Calculated properties

Task: estimate the rMS-RPBEl result for Pd₉Cu₂Zn (P4/mmm).
Answer: DOS near E_F (about ±0.4 eV) 0.890 states/eV per atom

Q: What does r²SCAN give for a Ca substitutional on Sr (Ca(Sr)) (12-fold site) in Ba₁₁Sr₃ (C2/m) (1 out of 6)?
A: The DOS near E_F (about ±0.4 eV) is 1.721 states/eV per atom.

Task: estimate the HSE result for neutral antisite Pt on the Hf sublattice (Pt(Hf)) in Hf₂Pt₉Ga (P4/mmm) (supercell size: 24 atoms).
Answer: DOS near E_F (about ±0.4 eV) 0.555 states/eV per atom

Task: estimate the HSE result for an O substitutional on N (O(N)) (site 2 of 2) in MgSc₃N (P1) (1 out of 6).
Answer: substitution energy E_sub -2.01 eV

Task: estimate the AM05 result for a Ba₃Rh(100) slab (Cmcm) (film 10.6 angstroms in thickness).
Answer: calculated band-gap energy 0.00 eV

Task: estimate the BEEF-vdW result for a Ni substitutional on Pt (Ni(Pt)) (site 1 of 2) in D022 VPt₃ (1 out of 24).
Answer: DOS near E_F (about ±0.4 eV) 0.958 states/eV per atom, degree of spin polarisation around E_F 22.36 %, net spin magnetization integrated over the cell 4.203 μB and largest local magnetic moment (spin contribution) 0.832 μB

Q: What does MEAM (force field) give for a Pt₃Al₂(0001) slab (P6₃/mmc) (film 6.5 angstroms in thickness)?
A: The surface energy per unit area is 1.37 J/m².

Q: What does GGA-PBEsol give for a Ti₂Al₃(110) slab (P4/m) (film 4.4 angstroms in thickness)?
A: The DOS near E_F (about ±0.2 eV) is 1.466 states/eV per atom.

Q: What does mBEEF give for a (100) film of Sc₂Al₃Ge₂ (approximately 10 Å thick, indexed in the ordered unit cell, with Ga on the outermost Al sites)?
A: The DOS near E_F (about ±0.2 eV) is 0.497 states/eV per atom.

Q: What does HSEsol give for NaHoS2 (R-3m) (remark: not the ground state)?
A: The largest local magnetic moment (spin contribution) is 3.952 μB.

Task: estimate the HSE result for ScNi₅Ga₇ (C2) (remark: doubtful: the average over energy may be far from the value at the Fermi level itself, and can even change the other way).
Answer: DOS near E_F (about ±0.4 eV) 0.339 states/eV per atom

Q: What does BEEF-vdW give for the (110) surface of TaWN2 (Cmc21) (8.1 Å film)?
A: The DOS near E_F (about ±0.2 eV) is 0.424 states/eV per atom.

Q: What does GGA-PBEsol give for Ti₄CrCN₄ (C2/m) (remark: not the ground state)?
A: The degree of spin polarisation around E_F is 5.49 % and the largest local magnetic moment (spin contribution) is 1.730 μB.

Task: estimate the PET-OMat-S (machine-learned potential) result for a Sc₂MnFeCGe₂(010) slab (Cm) (film 7.3 angstroms in thickness).
Answer: surface energy per unit area 1.85 J/m²

Q: What does r²SCAN give for a neutral Ge vacancy (V(Ge)) (site 1 of 6) in ordered Sn₀.₃₁₂₅Ge₀.₃₇₅Si₀.₃₁₂₅ (P3m1) (supercell size: 64 atoms)?
A: The average outward displacement of the defect's nearest neighbors is -0.061 Å and the displacement d_max of the most displaced host atom is 0.313 Å.

Q: What does r²SCAN give for a neutral W vacancy (V(W)) in Y₃WO₇ (C222₁) (supercell size: 44 atoms)?
A: The average outward displacement of the defect's nearest neighbors is 0.277 Å and the displacement d_max of the most displaced host atom is 0.636 Å.